Simulation summary

Ge1 Si6 Sn1 in Pmm2, #25, applied [010]–[001] shear of +3% / DFT-HSE06 / lowest optical phonon at the zone centre (negative if imaginary): 78.06 cm⁻¹
Au2Si in Cmcm / DFT-HSE06 / volume: 19.5 Å³ per atom